{"compound": "Be4MoCr", "space_group": "P-3m1", "method": "PBE", "net magnetic moment μ [μ_B/atom]": 0.00}
{"compound": "Mn2SeTe", "system": "2D sheet", "method": "PBEsol", "remark": "not the ground state", "net magnetic moment μ [μ_B/atom]": 1.14}
{"compound": "Zr2V3C2N3", "space_group": "I4mm", "system": "constrained to the Zr2Nb3C2N3 lattice", "method": "LDA", "net magnetic moment μ [μ_B/atom]": 0.02}
{"compound": "Sr2CoMnO5", "space_group": "P4/mmm", "system": "+2.4% uniaxial strain along [001], other dimensions held", "method": "revPBE", "net magnetic moment μ [μ_B/atom]": 0.68}